Computed values

DD-PBE0 on HSE06 geometries run on β-Ga2O3 (space group C2/m), F on O's site next to Zn on Ga's site, charge +1, spin 1/2, on the Ga site with 4 O at a mean 1.84 Å and the O site with 3 Ga at a mean 1.91 Å, about C1 symmetry, nucleus: Ga with 4 O at 1.82 to 1.88 Å, 3.28 Å from the atom with the most spin finished: ⁶⁹Ga quadrupolar coupling constant CQ = 21.6 MHz, atomic spin population (Voronoi partitioning) = -0.003 electrons